First-principles data

At the PBEsol+DMFT level, Co1 Cu5 Pd3 [Imm2] (at 20 GPa) shows a largest long-lived d-shell local moment in the paramagnetic state of 1.646 μ_B and a max. instantaneous d moment of 1.841 μ_B.
At the PBEsol+DMFT level, Al6 Co1 Cu2 Ir1 [P3m1] (+2.25% shear strain between [0001] and [1-100]) shows a largest long-lived d-shell local moment in the paramagnetic state of 0.079 μ_B, a max. instantaneous d moment of 1.303 μ_B and a mass enhancement m*/m of 1.087.